Relaxed structures from a DFT study of one H atom on free-standing graphene with a six-atom hole (one ring) whose 6 rim atoms are replaced by O

They can include metastable forms, forms that only their symmetry keeps from distorting, and reference structures, such as a clean host or a free molecule. Many lattices were held, and may come from another functional. Learned potentials proposed many of the starting structures, and made any amorphous part.

A sheet (60 C, 1 H and 6 O atoms, net moment 1 μB), relaxed in r2SCAN+rVV10:
67
Lattice="14.7365 0 0 -7.3683 12.7622 0 0 0 14" pbc="T T F"
O 4.91 11.328 6.141
C 3.646 0.704 6.348
C 6.133 4.967 6.349
C 8.6 4.97 6.338
C 11.057 4.96 6.345
C -2.453 5.663 6.345
C 7.367 5.687 6.336
C 9.819 5.675 6.332
C -2.457 7.093 6.332
C 7.368 7.103 6.324
C 9.817 7.105 6.319
C -3.694 7.81 6.321
C -1.236 7.796 6.338
C 6.137 7.824 6.332
C 8.596 7.827 6.31
C -3.711 9.23 6.317
C -1.246 9.221 6.338
C 6.154 9.247 6.306
C 8.579 9.254 6.296
C -2.47 9.93 6.327
O 7.367 9.934 6.27
C -4.939 9.958 6.307
C 4.939 9.958 6.311
O -4.924 11.352 6.312
C -2.481 11.359 6.333
C -3.723 12.057 6.331
C -1.243 12.054 6.349
C 6.126 0.705 6.362
C 8.604 0.708 6.409
C 11.082 0.74 6.444
O 2.447 1.411 6.357
C 4.891 1.4 6.357
C 7.375 1.415 6.375
C 9.855 1.407 6.393
O -0.003 2.827 6.393
C 2.431 2.804 6.368
C 4.899 2.83 6.36
C 7.368 2.832 6.357
C 9.835 2.841 6.361
C 12.302 2.82 6.4
C -1.213 3.516 6.382
C 1.213 3.509 6.378
C 3.66 3.532 6.367
C 6.129 3.538 6.354
C 8.607 3.543 6.35
C 11.072 3.542 6.367
C -1.231 4.94 6.359
C 1.229 4.936 6.375
C 3.675 4.952 6.373
C 0 5.66 6.362
C 2.451 5.661 6.379
C 4.913 5.67 6.362
C -0.002 7.076 6.352
C 2.453 7.091 6.385
C 4.915 7.102 6.362
C 1.231 7.795 6.363
C 3.692 7.812 6.392
C 1.232 9.221 6.363
C 3.712 9.229 6.394
C -0.002 9.929 6.353
C 2.462 9.939 6.407
C -0.003 11.338 6.361
C 1.242 12.043 6.418
O 12.278 1.43 6.469
C 2.454 11.341 6.481
C 3.779 12.026 6.773
H 3.986 11.939 7.859

A sheet (60 C, 1 H and 6 O atoms, net moment 1 μB), relaxed in r2SCAN+rVV10:
67
Lattice="14.7365 0 0 -7.3683 12.7622 0 0 0 14" pbc="T T F"
C 3.645 0.704 6.408
C 6.127 0.708 6.407
C 8.609 0.708 6.405
C 11.09 0.704 6.401
O 2.445 1.412 6.408
C 4.889 1.403 6.407
C 7.368 1.421 6.406
C 9.847 1.403 6.404
O 12.29 1.412 6.397
O 0 2.824 6.403
C 2.432 2.806 6.407
C 4.9 2.83 6.407
C 7.368 2.83 6.406
C 9.835 2.83 6.404
C 12.304 2.805 6.402
C -1.214 3.509 6.404
C 1.213 3.509 6.406
C 3.659 3.533 6.407
C 6.127 3.538 6.406
C 8.608 3.538 6.406
C 11.076 3.533 6.404
C -1.23 4.936 6.406
C 1.23 4.936 6.406
C 3.676 4.953 6.406
C 6.134 4.967 6.406
C 8.602 4.967 6.406
C 11.06 4.952 6.406
C -2.451 5.66 6.406
C 0 5.659 6.406
C 2.45 5.66 6.406
C 4.914 5.671 6.406
C 7.368 5.687 6.406
C 9.821 5.671 6.406
C -2.454 7.092 6.406
C 0 7.076 6.406
C 2.453 7.092 6.406
C 4.917 7.103 6.405
C 7.368 7.104 6.405
C 9.818 7.103 6.406
C -3.693 7.81 6.406
C -1.235 7.796 6.406
C 1.234 7.796 6.405
C 3.692 7.81 6.405
C 6.138 7.827 6.405
C 8.598 7.827 6.406
C -3.709 9.229 6.407
C -1.241 9.225 6.406
C 1.24 9.225 6.405
C 3.708 9.23 6.404
C 6.154 9.254 6.404
C 8.582 9.253 6.405
C -2.468 9.933 6.407
C 0 9.933 6.406
C 2.467 9.933 6.404
O 7.368 9.939 6.402
C -4.936 9.957 6.407
C 4.936 9.957 6.402
C 0 11.342 6.406
O -4.923 11.351 6.408
C -2.479 11.36 6.407
C 2.478 11.359 6.404
O 4.922 11.351 6.397
C -3.723 12.059 6.408
C -1.242 12.055 6.407
C 1.241 12.055 6.405
C 3.722 12.059 6.4
H 14.674 0.001 7.603

A sheet (60 C, 1 H and 6 O atoms), relaxed in r2SCAN+rVV10:
67
Lattice="14.7365 0 0 -7.3683 12.7622 0 0 0 14" pbc="T T F"
O 4.928 11.355 6.804
C 1.236 9.224 6.946
C 3.698 9.222 6.943
C 2.471 9.935 6.937
C 4.958 9.871 6.942
C 2.468 11.357 6.945
C 3.658 12.121 6.944
C 3.643 0.702 6.97
C 6.123 0.708 6.973
C 8.6 0.713 6.973
C 11.075 0.743 6.955
O 2.44 1.411 6.971
C 4.885 1.405 6.974
C 7.363 1.422 6.977
C 9.831 1.429 6.976
O 12.285 1.415 6.952
O -0.004 2.825 6.965
C 2.429 2.805 6.97
C 4.896 2.827 6.977
C 7.365 2.834 6.982
C 9.832 2.843 6.981
C 12.303 2.827 6.966
C -1.211 3.518 6.966
C 1.213 3.511 6.967
C 3.658 3.53 6.974
C 6.128 3.539 6.981
C 8.603 3.547 6.983
C 11.076 3.541 6.975
C -1.228 4.941 6.967
C 1.226 4.936 6.965
C 3.674 4.949 6.973
C 6.136 4.963 6.982
C 8.601 4.967 6.983
C 11.06 4.961 6.975
C -2.449 5.665 6.97
C 0.002 5.661 6.964
C 2.45 5.659 6.966
C 4.911 5.666 6.976
C 7.373 5.678 6.983
C 9.828 5.674 6.979
C -2.453 7.093 6.967
C 0 7.08 6.959
C 2.452 7.086 6.96
C 4.917 7.093 6.971
C 7.378 7.094 6.98
C 9.825 7.101 6.975
C -3.687 7.809 6.969
C -1.23 7.799 6.961
C 1.233 7.799 6.954
C 3.691 7.801 6.96
C 6.152 7.8 6.975
C 8.604 7.822 6.974
C -3.702 9.231 6.967
C -1.236 9.224 6.96
C 6.179 9.223 6.954
C 8.601 9.245 6.965
C -2.466 9.935 6.964
C 0.002 9.931 6.955
O 7.365 9.936 6.951
C -4.929 9.956 6.965
C -0.005 11.346 6.961
O -4.925 11.35 6.964
C -2.48 11.359 6.966
C -3.721 12.06 6.967
C -1.242 12.057 6.967
C 1.232 12.06 6.962
H 5.705 11.803 7.196
